the gas-phase dissociation SiF(OMe)⁻ → SiF⁻ + OCH3 was studied in ωB97M-V//ωB97X-D3(BJ) (remark: not checked against measurements; the ion is at best metastable), where its energy of dissociation at 0 K equals 4.13 eV. Within ωB97M-V//ωB97X-D3(BJ), the gas-phase dissociation Ta(NtBu)Cl3⁺ → TaCl3⁺ + NtBu (remark: not checked against measurements) is found to have an energy of dissociation at 0 K of 4.64 eV. Within ωB97M-V//ωB97X-D3(BJ), the gas-phase dissociation ZrF2(NMe2)⁻ → ZrF(NMe2) + F⁻ (remark: not checked against measurements; a ground state's spin is unsure) is found to have an energy of dissociation at 0 K of 4.30 eV. the gas-phase dissociation CH2=C=CH2⁺ → CH2C≡CH⁺ + H (parent molecule: allene) was studied in ωB97M-V//ωB97X-D3(BJ) (remark: not checked against measurements), where its energy of dissociation at 0 K equals 3.05 eV. the gas-phase dissociation CH2Ph⁻ → Ph⁻ + CH2 (parent molecule: benzyl radical) was studied in ωB97M-V//ωB97X-D3(BJ) (remark: not checked against measurements), where its energy of dissociation at 0 K equals 5.04 eV. the gas-phase reaction WH4⁻ → WH3 + H⁻ was studied in ωB97M-V//ωB97X-D3(BJ) (remark: not checked against measurements), where its energy of dissociation at 0 K equals 3.14 eV. Within ωB97M-V//ωB97X-D3(BJ), the gas-phase dissociation BeMe⁺ → Be⁺ + CH3 (remark: not checked against measurements) is found to have an energy of dissociation at 0 K of 3.51 eV. the gas-phase dissociation Cr(PF3)2⁺ → Cr(PF3)⁺ + PF3 was studied in ωB97M-V//ωB97X-D3(BJ) (remark: not checked against measurements), where its energy of dissociation at 0 K equals 0.79 eV. the gas-phase dissociation RuMeCl3⁺ → RuCl3⁺ + CH3 was studied in ωB97M-V//ωB97X-D3(BJ) (remark: not checked against measurements), where its energy of dissociation at 0 K equals 2.52 eV. the gas-phase dissociation nPrNH2⁺ → nPr⁺ (rearranged) + NH2 (parent molecule: propylamine) was studied in ωB97M-V//ωB97X-D3(BJ) (remark: not checked against measurements), where its energy of dissociation at 0 K equals 2.06 eV. Within ωB97M-V//ωB97X-D3(BJ), the gas-phase dissociation CFBr⁻ → CF + Br⁻ (remark: not checked against measurements) is found to have an energy of dissociation at 0 K of 0.68 eV. the gas-phase dissociation SiH(OH)⁺ → SiH⁺ + OH was studied in ωB97M-V//ωB97X-D3(BJ) (remark: not checked against measurements), where its energy of dissociation at 0 K equals 4.19 eV. the gas-phase dissociation SbH2Me⁺ → SbH2 + CH3⁺ was studied in ωB97M-V//ωB97X-D3(BJ) (remark: not checked against measurements), where its energy of dissociation at 0 K equals 3.44 eV. the gas-phase dissociation Sn(nBu)Cl3⁺ → Sn(nBu)Cl2⁺ + Cl was studied in ωB97M-V//ωB97X-D3(BJ) (remark: not checked against measurements), where its energy of dissociation at 0 K equals 1.32 eV. the gas-phase dissociation ZnEtF⁺ → ZnEt + F⁺ was studied in ωB97M-V//ωB97X-D3(BJ) (remark: not checked against measurements), where its energy of dissociation at 0 K equals 13.12 eV. Within ωB97M-V//ωB97X-D3(BJ), loss of O⁺ from gas-phase SeOCl⁺ leaving neutral SeCl (remark: not checked against measurements) is found to have an energy of dissociation at 0 K of 8.06 eV.